DFT results

## a-Si₃N₄ with an areal density of 4.3 per nm² for NH₂ and 4.3 per nm² for NH, reaction N-H* + Ru(EtCp)2 → N-Ru(EtCp)* + EtCpH (Ru(EtCp)2 = bis(ethylcyclopentadienyl)ruthenium) at a full inhibitor layer of dichlorodimethylsilane (bound by SiMe2Cl2 + H* → SiC2H6Cl* + HCl; 2.6 per nm²), 1.16 nm² cell, gas at 10 Pa
transition-state theory on r²SCAN+rVV10 results
remark: not checked against measurements; a higher saddle may lie on the way; an unconfirmed saddle; its edge-sharing tetrahedra may be unusually reactive; one patch of a glass that a learned potential made; the slab has a lower form; with estimated vibrations
Arrhenius activation energy of the reaction from the adsorbed state at 250 °C: 4.08 eV
log10 A (s⁻¹), reaction from the adsorbed state, 250 °C: 12.9
base-10 logarithm of the unimolecular rate constant from the adsorbed state in s⁻¹ at 250 °C: -26.4
log10 k_r (reverse reaction, k_r in s⁻¹) at 250 °C: 11.1
log10 of the reaction probability per surface collision at 250 °C: -37.9

## dried a-SiO₂ with strained, exposed Si sites and 1.4 free OH/nm², reaction O-H* + GeCl4 → O-GeCl3* + HCl, 1.45 nm² cell, gas at 10 Pa
transition-state theory on rev-vdW-DF2//r²SCAN+rVV10 results
remark: this method missed its lab check on sticking probabilities; one patch of a glass that a learned potential made; the slab has a lower form
Arrhenius activation energy of the reaction from the adsorbed state at 250 °C: 0.96 eV
base-10 logarithm of the unimolecular rate constant from the adsorbed state in s⁻¹ at 250 °C: 2.3
log10 k_r (reverse reaction, k_r in s⁻¹) at 250 °C: 3.4
log10 of the reaction probability per surface collision at 250 °C: -10.1

## amorphous Al₂O₃ with 7.2 OH/nm², reaction [C2H5O]* + HfCl4 → Cl* + [C2H5O]HfCl3 at a full inhibitor layer of ethanol (bound by EtOH + OH* → C2H5O* + H2O; 5.4 per nm²), 1.11 nm² cell, gas at 10 Pa
transition-state theory on optB88-vdW//r²SCAN+rVV10 results
remark: not checked against measurements; from a constrained structure, not a true saddle; one patch of a glass that a learned potential made; the slab has a lower form; with estimated vibrations
Arrhenius activation energy of the reaction from the adsorbed state at 250 °C: 0.49 eV
base-10 logarithm of the unimolecular rate constant from the adsorbed state in s⁻¹ at 250 °C: 8.4
log10 of the reaction probability per surface collision at 250 °C: -0.3

## bare Cu(111) surface, reaction HfCp(NMe2)3 → C11H22HfN3* + H* (by C-H scission; HfCp(NMe2)3 = (cyclopentadienyl)tris(dimethylamido)hafnium) at a full inhibitor layer of pyrrole (bound by pyrrole → C4H4N* + ½ H2; 4.0 per nm²), less one molecule per cell,, 1.48 nm² cell, gas at 10 Pa
transition-state theory on optB88-vdW//r²SCAN+rVV10 results
remark: not checked against measurements; with estimated vibrations
Arrhenius activation energy of the reaction from the adsorbed state at 250 °C: 0.53 eV
base-10 logarithm of the unimolecular rate constant from the adsorbed state in s⁻¹ at 250 °C: 7.6
log10 of the reaction probability per surface collision at 250 °C: -0.3

## bare Mo(110), reaction CH3S* + H2 → MeSH + H* at a full inhibitor layer of methanethiol (bound by MeSH → CH3S* + ½ H2; 7.8 per nm²), 1.54 nm² cell, gas at 10 Pa
transition-state theory on optB88-vdW//r²SCAN+rVV10 results
remark: r2SCAN+rVV10 missed its lab check on layers' densities and losses
Arrhenius activation energy of the reaction from the adsorbed state at 250 °C: 1.05 eV
base-10 logarithm of the unimolecular rate constant from the adsorbed state in s⁻¹ at 250 °C: -1.5
log10 k_r (reverse reaction, k_r in s⁻¹) at 250 °C: 11.0
log10 of the reaction probability per surface collision at 250 °C: -13.2

## hydroxylated m-ZrO₂(1̄11) slab carrying 4.5 bridging OH per nm², reaction O-H* + MoO2Cl2 → O-MoO2Cl* + HCl at a full inhibitor layer of aniline (bound by aniline + OH* → C6H6N* + H2O; 2.3 per nm²), 1.33 nm² cell, gas at 10 Pa
transition-state theory on rev-vdW-DF2//r²SCAN+rVV10 results
remark: not checked against measurements; from a constrained structure, not a true saddle; the products lie above the transition state; with estimated vibrations
Arrhenius activation energy of the reaction from the adsorbed state at 400 °C: 1.54 eV
base-10 logarithm of the unimolecular rate constant from the adsorbed state in s⁻¹ at 400 °C: 1.7
log10 of the reaction probability per surface collision at 400 °C: -3.8

## clean TiN(100), reaction MoF6 → MoF5* + F* at a full inhibitor layer of bis(dimethylamino)dimethylsilane (bound by SiMe2(NMe2)2 → SiC4H12N* + C2H6N*; 1.1 per nm²), less one molecule per cell,, 1.78 nm² cell, gas at 10 Pa
transition-state theory on optB88-vdW//r²SCAN+rVV10 results
remark: not checked against measurements; a higher saddle may lie on the way; the rate leaves out the wait in a deeper state, so may be far too fast; with estimated vibrations
Arrhenius activation energy of the reaction from the adsorbed state at 400 °C: 0.62 eV
base-10 logarithm of the unimolecular rate constant from the adsorbed state in s⁻¹ at 400 °C: 8.6
log10 k_r (reverse reaction, k_r in s⁻¹) at 400 °C: -4.2
log10 of the reaction probability per surface collision at 400 °C: 0.0

## bare Ru(0001) surface, reaction RuCp2 → C10H9Ru* + H* (by C-H scission; RuCp2 = bis(cyclopentadienyl)ruthenium) at a full inhibitor layer of trimethoxy(propyl)silane (bound by Si(nPr)(OMe)3 → SiC6H15O3* + ½ H2; 1.9 per nm²), less one molecule per cell,, 1.57 nm² cell, gas at 10 Pa
transition-state theory on r²SCAN+rVV10 results
remark: not checked against measurements; from a constrained structure, not a true saddle; the top may be a constrained point on the way into the layer; with estimated vibrations
Arrhenius activation energy of the reaction from the adsorbed state at 250 °C: 0.54 eV
log10 A (s⁻¹), reaction from the adsorbed state, 250 °C: 12.1
base-10 logarithm of the unimolecular rate constant from the adsorbed state in s⁻¹ at 250 °C: 6.9
log10 k_r (reverse reaction, k_r in s⁻¹) at 250 °C: -4.2
log10 of the reaction probability per surface collision at 250 °C: -0.6